cubic AlRuLi₂ in Fm3̄m by r2SCAN => E_f 0.1 eV per atom
cubic Be₇Co₄Ta₃Si in Fm3̄m by r2SCAN => E_f -0.3 eV per atom
triclinic SnAl₁₆Cu₁₆Te₁₅S₁₆ in P1, no spin by B3LYP => E_f -0.8 eV per atom
tetragonal Hg₂GeSiP₄ in I4̄2m by r²SCAN+rVV10 => E_f 0.0 eV per atom